Computed values

- a-InGaZnO₄ obtained at a quenching rate of 270 K ps⁻¹, O atom (bonded to 1 In, 1 Ga and 1 Zn; 3.11 Å from the defect) at an O vacancy (charge +2; the missing O was bonded to 2 In and 1 Ga; nearest metals Ga at 2.1 Å, In at 2.4 Å, In at 2.8 Å, Ga at 3.5 Å and In at 3.8 Å): HSE06 on r²SCAN geometries (remark: such values missed their lab check; a learned potential made the glass; includes a lasting rearrangement of the glass) ¹⁷O quadrupolar coupling constant C_Q 4.58 MHz